HSEsol gives the zirconium tin carbide Zr₅Sn₃C (P6₃/mcm, No. 193) an electronic DOS in a window of about ±0.4 eV centered on the Fermi energy of 0.438 states/eV per atom.